compound; space group; system; functional; remark; energy relative to the most stable terrace site [eV]
Ru; P63/mmc; adsorbed H* on the (0001) facet, dense-packed B step with triangular microfacets, non-reconstructed (01-19) vicinal with an A-B-A-B step sequence and 10.5 Å mean step spacing, fcc-site H* at the step, bound to 2 Ru_edge and 1 Ru_terrace, one every 8.1 Å of step; RPBE on rescaled PBEsol geometries; not checked against measurements; -0.04
Cu; Fm-3m; adsorbed atomic N on the (111) surface, unreconstructed, with the A step (close-packed, with a square microfacet), on the vicinal (557) surface with terraces 12.4 Å wide, one N per 7.6 Å of step, with N in the terrace's middle, in an hcp hollow, bonded to 3 Cu of the terrace; RPBE on rescaled PBEsol geometries; not checked against measurements; 0.09